Calculated properties

crystal & case & functional & remark & infrared band strength per cell for out-of-plane polarisation [km/mol] \\
\hline
germanium (100)-(2×1) surface with one OH group and one hydrogen atom per dimer and the groups lined up on one side of the row & band of the Ge-O stretch of O bonded to Ge and Hf (mixed with the Hf-O stretch of O bonded to Ge and Hf; the lower in wavenumber of 2 such; one mode per cell) at the reacting site after the step O-H* + Hf(NMe2)4 → O-Hf(NMe2)3* + HNMe2, 1.3 nm² cell & rev-vdW-DF2 & not checked against measurements; the product may have lower forms & 9.0 \\
pristine Ir(111) & band of the symmetric Pt-C stretch of CH3 bonded to Pt (one mode per cell) at the reacting site after the step Pt(MeCp)Me3 → Pt(MeCp)Me2* + Me*, 1.0 nm² cell & GGA-PBEsol & not checked against measurements; other bonds also changed, which the equation doesn't show; the product may have lower forms & 0.1 \\
pristine Mo(110) & band of the rock of CH3 bonded to Mo and Si (the 2nd highest in wavenumber of 3 such; 2 modes per cell) at the reacting site before the step Cl* + SiMe3* → SiMe3Cl (earlier: SiMe3Cl dissociates at its bond to Cl), 1.1 nm² cell & GGA-PBEsol & not checked against measurements & 0.9 \\
amorphous SiO$_2$ with 4.1 OH/nm² & band of the O-H stretch of weakly hydrogen-bonded OH bonded to Si (one mode per cell) at the reacting site before the step O-H* + (O)2Hf(C5H5)(NMe2)* → (O)3Hf(C5H5)* + HNMe2 (earlier: HfCp(NMe2)3 binds at O-H and loses NMe2 as HNMe2, then the grafted group loses NMe2 as HNMe2 to another O-H), 1.5 nm² cell & rev-vdW-DF2 & not checked against measurements; one small patch, and a learned potential made the glass & 0.4 \\
OH-covered monoclinic HfO$_2$($\bar{1}$11) (2.3 terminal OH nm⁻², 2.3 bridging OH nm⁻²) & band of the C-C stretch of CH bonded to two C and Hf (the lower in wavenumber of 2 such; 2 modes per cell) at the reacting site after the step O-H* + HfCp2Cl2 → O-Hf(C5H5)2Cl* + HCl, 1.3 nm² cell & rev-vdW-DF2 & not checked against measurements; the product may have lower forms & 0.3 \\
amorphous InGaZnO4 with 6.9 OH per nm² & band of the O-H stretch of hydrogen-bonded OH bonded to Ga and In (one mode per cell) at the reacting site before the step O-SiH3* + H2O → O-SiH2(OH)* + H2 (earlier: SiH3(NiPr2) binds at O-H and loses NiPr2 as HNiPr2), 1.2 nm² cell & GGA-PBEsol & not checked against measurements; one small patch, and a learned potential made the glass & 9.7 \\
pristine W(110) & band of the rock of CH3 bonded to N (the 3rd highest in wavenumber of 3 such; one mode per cell) at the reacting site after the step SiMe3(NMe2) → SiMe3* + NMe2*, 1.1 nm² cell & rev-vdW-DF2 & not checked against measurements; the product may have lower forms & 0.0 \\
GaN(10-10), with one NH2 on each top Ga and one H on each top N & band of the antisymmetric N-H stretch of weakly hydrogen-bonded NH2 bonded to Ga and Hf (one mode per cell) at the reacting site after the step N-H* + HfCl4 → N-HfCl3* + HCl, 1.0 nm² cell & rev-vdW-DF2 & not checked against measurements; the product may have lower forms & 0.5 \\